formula & symmetry & system & theory & remark & result & lab value \\
\hline
LaPd3Si & P4mm & - & vdW-DF3-opt1 & - & volume per atom 18.5 Å^3/atom & - \\
W$_{2}$CrFe & Fm$\bar{3}$m & - & v2-sregTM & - & net magnetization 0.45 μB/atom & - \\
wurtzite carborundum & - & - & PBEsol on HSE06 bands + SOC & - & μ$_{h}$ (⊥ c, 300 K) 149.1 cm² V⁻¹ s⁻¹; hole drift mobility μ$_{p}$ (∥ c, T = 300 K) 125.9 cm² V⁻¹ s⁻¹; hole mobility parallel to the applied stress at 300 K 149.1 cm² V⁻¹ s⁻¹; average hole mobility perpendicular to the stress at 300 K 137.5 cm² V⁻¹ s⁻¹ & SiC (4H, P63mc): hole mobility 120 cm²/(V s) (in the basal plane, 298 K), hole mobility 115 cm²/(V s) (along c, 298 K, light doping, 1e14 cm-3), hole mobility 0.012 m²/(V s) (300 K, undoped) \\
Cd$_{2}$STe & P$\bar{4}$m2 & +3.6% uniaxial strain along [100], other dimensions held & DFT-LDA & - & strain energy E$_{s}$ 8.631 meV/atom; stress along the uniaxial loading direction (positive for tension) 2.848 GPa & - \\
BaSbO3 & R-3 & - & MACE-MPA-0+D3(BJ) (machine-learned potential) & - & heat of formation -2.28 eV atom⁻¹ & - \\
Hg$_{2}$SeTe & R3m & - & DFT (PBEsol) & - & lowest optical-branch frequency at the BZ center (negative for an imaginary mode) 17.68 cm-1 & - \\
In$_{3}$Cr$_{2}$NiO$_{6}$ & C2/m & - & vdW-DF-cx & not the ground state; doubtful: it includes the strain energy of another functional's geometry & ΔE$_{mix}$ vs. R$\bar{3}$m InCrO$_{2}$ and R$\bar{3}$m InNiO$_{2}$ -5.167 meV/atom & - \\
cubic gallium mononitride & - & -1.6% biaxial strain in the (001) plane & rMS-RPBEl & - & strain energy E$_{s}$ 3.683 meV/atom; mean in-plane normal stress in the tension-positive convention -3.933 GPa & - \\